PBEsol predicts that HfZr3Si4Se4 (I4mm) has a mean atomic volume of 18.0 Å^3/atom. r²SCAN predicts that Co2Ni2SiGe (Pm) has a calculated Eg of 0.00 eV. PBEsol gives Ta2WC3 (C2/m) (+0.5% biaxial strain in the (001) plane) a largest C–ligand distance in the first coordination shell of 2.235 angstrom and an out-of-plane strain ε⊥ for the (001) orientation of -0.375 %. r²SCAN predicts that Ag5In4Sn (Cm) (+2% biaxial strain in the (010) plane, other dimensions held) has a nearest-neighbor distance averaged over all atoms of 2.945 angstrom, a distance from indium to the closest atom in its first coordination shell of 2.926 angstrom and a largest In–ligand distance in the first coordination shell of 3.899 angstrom. LDA+U gives ZrTi3O8 (C222) (under biaxial strain of +1.5% in the (010) plane) a mean atomic volume of 12.2 Å^3/atom. PET-MAD-S 1.6 (machine-learned potential) gives Co3NiSi8 (Cmmm) (under biaxial strain of -0.8% in the (001) plane) an E_strained − E_unstrained of 1.568 meV atom⁻¹ and a mean in-plane stress σ∥ (positive = tensile) of -2.556 GPa. MACE-MPA-0 (machine-learned potential) predicts that Al4SbAs3 (P-43m) has a mean atomic volume of 24.7 Å^3/atom. LDA gives CoAu2Cu (C2/m) (under biaxial strain of +1% in the (100) plane) a mean density of states in a window of roughly ±0.2 eV centred on EF of 1.112 states/eV per atom, an avg. Fermi velocity vF of 2.522 10⁵ m/s, a DOS spin polarization near EF of -73.24 % and a largest atomic spin magnetic moment of 1.625 Bohr magnetons.